Calculated properties

HCl-induced splitting of Si(OSiH3)F2-OSiH3 (SiO2 model cluster) at its Si–O bond under aqueous conditions, 3 further explicit waters, etchant at 1 mol/L, its parts already together, an alternative to the lowest path found, direct path with no adduct by ωB97M-V/C-PCM//B3LYP-D4 (remark: this method missed its lab check) -> Gibbs free energy barrier at 25 °C (largest rise from the reactants or any preceding minimum) 94.0 kJ/mol
F⁻-promoted aqueous Si-Si hydrolysis in SiH(SiH3)2-SiH3 (Si cluster model), 3 further explicit waters, etchant at 1 mol/L, associative path by ωB97M-V/C-PCM//B3LYP-D4 (remark: this method missed its lab check) -> Gibbs free energy barrier at 25 °C (largest rise from the reactants or any preceding minimum) 120.4 kJ/mol, log₁₀(k_TST/s⁻¹) per bond (25 °C, [etchant] = 1 M) -8.3
aqueous Ge-H bond hydrolysis in GeH(GeH3)2-H (a Ge model cluster), 4 further explicit waters, in pure water, direct path with no adduct by LC-ωPBE-D3(BJ)/SMD//B3LYP-D4 (remark: this method missed its lab check; ωB97M-V's barriers for Ge and SiGe are far above those from measured etch rates) -> Gibbs free energy barrier at 25 °C (largest rise from the reactants or any preceding minimum) 189.7 kJ/mol, log10 of the pseudo-first-order Eyring rate constant per bond in s⁻¹ at 25 °C in pure water -20.4
aqueous oxidation of the Si-Ge bond of Si(GeH3)(OH)2-GeH3 (a cluster model of SiGe) by peracetic acid with HF, 3 further explicit waters, etchant at 1 mol/L, its parts already together, multistep oxidation by r2SCAN-D4/SMD//B3LYP-D4 (remark: this method missed its lab check; ωB97M-V's barriers for Ge and SiGe are far above those from measured etch rates) -> Gibbs free energy barrier at 25 °C (largest rise from the reactants or any preceding minimum) 58.3 kJ/mol, decadic logarithm of the Eyring–Polanyi rate per bond in s⁻¹ at 25 °C with the pre-formed etchant complex at 1 mol dm⁻³ 2.6
the aqueous cleavage of the Ge-O bond of Ge(OH)3-OSi(OH)3 (a cluster model of SiGe's oxide) by HCl, 3 further explicit waters, etchant at 1 mol/L, its parts already together, an alternative to the lowest path found, associative path by LC-ωPBE-D3(BJ)/SMD//B3LYP-D4 (remark: this method missed its lab check) -> Gibbs free energy barrier at 25 °C (largest rise from the reactants or any preceding minimum) 32.0 kJ/mol
Si–Si bond rupture in aqueous medium with HF as the etching species (silicon represented by the cluster Si(SiH3)2(OH)–SiH3), 6 further explicit waters, etchant at 1 mol/L, associative path by LC-ωPBE-D3(BJ)/SMD//B3LYP-D4 (remark: this method missed its lab check) -> Gibbs free energy barrier at 25 °C (largest rise from the reactants or any preceding minimum) 114.9 kJ/mol, log₁₀(k_TST/s⁻¹) per bond (25 °C, [etchant] = 1 M) -7.3
the aqueous cleavage of the Ge-O bond of GeCl2(OH)-OGeH3 (a cluster model of GeO2) by HF2⁻, 3 further explicit waters, etchant at 1 mol/L, associative path by PBE0-D3(BJ)/SMD//B3LYP-D4 (remark: this method missed its lab check) -> Gibbs free energy barrier at 25 °C (largest rise from the reactants or any preceding minimum) 40.3 kJ/mol, log₁₀(k_TST/s⁻¹) per bond (25 °C, [etchant] = 1 M) 5.7
HBr-induced splitting of Ga(OH)2(H2O)-AsH2 (GaAs model cluster) at its Ga–As bond under aqueous conditions, 3 further explicit waters, etchant at 1 mol/L, its parts already together, a path on which the metal first binds the new group by ωB97M-V/C-PCM//B3LYP-D4 (remark: this method missed its lab check; the metal has fewer neighbors than in many solids, so may react far more easily than its film; the metal may hold too few waters; ωB97M-V's barriers on metals are below measured ones) -> Gibbs free energy barrier at 25 °C (largest rise from the reactants or any preceding minimum) 90.7 kJ/mol, decadic logarithm of the Eyring–Polanyi rate per bond in s⁻¹ at 25 °C with the pre-formed etchant complex at 1 mol dm⁻³ -3.1
attack by HF(aq) on the SiON model cluster Si(NHSiH3)(OSiH3)(OH)-OSiH3 with rupture of the Si–O bond, 3 further explicit waters, etchant at 1 mol/L, an alternative to the lowest path found, associative path by LC-ωPBE-D3(BJ)/SMD//B3LYP-D4 (remark: this method missed its lab check; a structure keeps a stray imaginary mode) -> Gibbs free energy barrier at 25 °C (largest rise from the reactants or any preceding minimum) 58.9 kJ/mol
Ge-Ge bond breaking in Ge(GeH3)(SiH3)(OH)-GeH3 (cluster model of SiGe, etchant: HF, solvent: water), 3 further explicit waters, etchant at 1 mol/L, an alternative to the lowest path found, direct path with no adduct by ωB97M-V/SMD//B3LYP-D4 (remark: this method missed its lab check; rough, as a constrained structure stands in for a saddle; ωB97M-V's barriers for Ge and SiGe are far above those from measured etch rates) -> Gibbs free energy barrier at 25 °C (largest rise from the reactants or any preceding minimum) 136.9 kJ/mol
wet-etch step in which aqueous HF2⁻ breaks the Si-Ge bond of the SiGe cluster model SiH(GeH3)(OH)-GeH3, 3 further explicit waters, etchant at 1 mol/L, associative path by PBE0-D3(BJ)/SMD//B3LYP-D4 (remark: this method missed its lab check; a lower path may exist; ωB97M-V's barriers for Ge and SiGe are far above those from measured etch rates) -> Gibbs free energy barrier at 25 °C (largest rise from the reactants or any preceding minimum) 59.4 kJ/mol, log₁₀(k_TST/s⁻¹) per bond (25 °C, [etchant] = 1 M) 2.4
cleavage of the Si-N bond in Si(OH)3-NHSiH3 (Si3N4 cluster model) by aqueous F⁻ in the presence of NH4⁺, 3 further explicit waters, etchant at 1 mol/L, its parts already together, associative path by r2SCAN-D4/SMD//B3LYP-D4 (remark: this method missed its lab check; ωB97M-V's Si-N barriers are far below those from measured etch rates) -> Gibbs free energy barrier at 25 °C (largest rise from the reactants or any preceding minimum) 34.6 kJ/mol, decadic logarithm of the Eyring–Polanyi rate per bond in s⁻¹ at 25 °C with the pre-formed etchant complex at 1 mol dm⁻³ 6.7
water-induced Si–F bond rupture facilitated by H3PO4 in Si(OSiH3)3–F (a cluster mimicking fluorinated SiO2) under aqueous conditions, 3 further explicit waters, etchant at 1 mol/L, associative path by r2SCAN-D4/SMD//B3LYP-D4 (remark: this method missed its lab check) -> Gibbs free energy barrier at 25 °C (largest rise from the reactants or any preceding minimum) 62.8 kJ/mol, log₁₀(k_TST/s⁻¹) per bond (25 °C, [etchant] = 1 M) 1.8
the aqueous cleavage of the Ge-O bond of GeCl3-OGeH3 (a cluster model of GeO2) by acid hydrolysis with H3O⁺, 3 further explicit waters, etchant at 1 mol/L, associative path by ωB97M-V/SMD//B3LYP-D4 (remark: this method missed its lab check) -> Gibbs free energy barrier at 25 °C (largest rise from the reactants or any preceding minimum) 66.8 kJ/mol, log₁₀(k_TST/s⁻¹) per bond (25 °C, [etchant] = 1 M) 1.1, log10 of the dilute-limit bimolecular TST rate constant per bond in M⁻¹ s⁻¹ at 25 °C 1.1
aqueous cleavage of the Si-N bond of Si(OH)2-NH in the ring Si(OH)2NH(SiH2NH)3 (a cluster model of silicon nitride) by water, 3 further explicit waters, in pure water, associative path by ωB97M-V/C-PCM//B3LYP-D4 (remark: this method missed its lab check; a lower path may exist; ωB97M-V's Si-N barriers are far below those from measured etch rates) -> Gibbs free energy barrier at 25 °C (largest rise from the reactants or any preceding minimum) 89.8 kJ/mol, log10 of the pseudo-first-order Eyring rate constant per bond in s⁻¹ at 25 °C in pure water -2.9
attack by H3PO4(aq) on the SiON model cluster Si(NH2)2(OH)-OSiH3 with rupture of the Si–O bond, 3 further explicit waters, etchant at 1 mol/L, an alternative to the lowest path found, associative path by PBE0-D3(BJ)/SMD//B3LYP-D4 (remark: this method missed its lab check) -> Gibbs free energy barrier at 25 °C (largest rise from the reactants or any preceding minimum) 82.7 kJ/mol
HF-induced splitting of Si(OH)3-OSiH3 (SiO2 model cluster) at its Si–O bond under aqueous conditions, 4 further explicit waters, etchant at 1 mol/L, associative path by LC-ωPBE-D3(BJ)/SMD//B3LYP-D4 (remark: this method missed its lab check) -> Gibbs free energy barrier at 25 °C (largest rise from the reactants or any preceding minimum) 60.3 kJ/mol, log₁₀(k_TST/s⁻¹) per bond (25 °C, [etchant] = 1 M) 2.2
the aqueous cleavage of the Si-O bond of Si(CH3)(OH)2-OSiH3 (a cluster model of a low-k organosilicate) by H2F3⁻, 3 further explicit waters, etchant at 1 mol/L, associative path by ωB97M-V/C-PCM//B3LYP-D4 (remark: this method missed its lab check) -> Gibbs free energy barrier at 25 °C (largest rise from the reactants or any preceding minimum) 55.8 kJ/mol, log₁₀(k_TST/s⁻¹) per bond (25 °C, [etchant] = 1 M) 3.0
aqueous cleavage of the Ga-O bond of Ga(OH)2(H2O)-OIn(OH)2(H2O) (a cluster model of an oxide of In, Ga, Zn or Sn, such as IGZO or ITO) by HF with H3O⁺, 3 further explicit waters, etchant at 1 mol/L, its parts already together, a path on which the metal first binds the new group by r2SCAN-D4/SMD//B3LYP-D4 (remark: this method missed its lab check; the metal has fewer neighbors than in many solids, so may react far more easily than its film; the metal may hold too few waters; ωB97M-V's barriers on metals are below measured ones; forms with a further bridge, which can be much lower, were left out) -> Gibbs free energy barrier at 25 °C (largest rise from the reactants or any preceding minimum) 51.1 kJ/mol, decadic logarithm of the Eyring–Polanyi rate per bond in s⁻¹ at 25 °C with the pre-formed etchant complex at 1 mol dm⁻³ 3.8
aqueous cleavage of the B-N bond of B(OH)2-NHB(NH2)2 (a cluster model of boron nitride) by H3PO4, 3 further explicit waters, etchant at 1 mol/L, associative path by ωB97M-V/C-PCM//B3LYP-D4 (remark: this method missed its lab check) -> Gibbs free energy barrier at 25 °C (largest rise from the reactants or any preceding minimum) 39.8 kJ/mol, log₁₀(k_TST/s⁻¹) per bond (25 °C, [etchant] = 1 M) 5.8
wet-etch step in which aqueous HF2⁻ breaks the Si-Ge bond of the SiGe cluster model SiH(OH)2-GeH3, 3 further explicit waters, etchant at 1 mol/L, associative path by PBE0-D3(BJ)/SMD//B3LYP-D4 (remark: this method missed its lab check; ωB97M-V's barriers for Ge and SiGe are far above those from measured etch rates) -> Gibbs free energy barrier at 25 °C (largest rise from the reactants or any preceding minimum) 51.0 kJ/mol, log₁₀(k_TST/s⁻¹) per bond (25 °C, [etchant] = 1 M) 3.9
Si–Si bond rupture in aqueous medium with HF as the etching species (silicon represented by the cluster Si(OH)3–SiH3), 2 further explicit waters, etchant at 1 mol/L, associative path by LC-ωPBE-D3(BJ)/SMD//B3LYP-D4 (remark: this method missed its lab check) -> Gibbs free energy barrier at 25 °C (largest rise from the reactants or any preceding minimum) 105.2 kJ/mol, log₁₀(k_TST/s⁻¹) per bond (25 °C, [etchant] = 1 M) -5.6
aqueous cleavage of the Si-O bond of Si(OH)3-OSiH3 (a cluster model of SiO2) by water (helped by NH4⁺), 3 further explicit waters, etchant at 1 mol/L, an alternative to the lowest path found, associative path by PBE0-D3(BJ)/SMD//B3LYP-D4 (remark: this method missed its lab check) -> Gibbs free energy barrier at 25 °C (largest rise from the reactants or any preceding minimum) 81.9 kJ/mol
Si–C bond cleavage in the SiC or SiCO cluster model Si(OH)3-CH2SiH3 by HF2⁻ in aqueous solution, 1 further explicit water, etchant at 1 mol/L, associative path by PBE0-D3(BJ)/SMD//B3LYP-D4 (remark: this method missed its lab check; B3LYP-D4 and ωB97M-V disagree, so the saddle may be misplaced; with so few waters the separated reactants lie too high, so the etchant seems too reactive) -> Gibbs free energy barrier at 25 °C (largest rise from the reactants or any preceding minimum) 137.8 kJ/mol, log₁₀(k_TST/s⁻¹) per bond (25 °C, [etchant] = 1 M) -11.3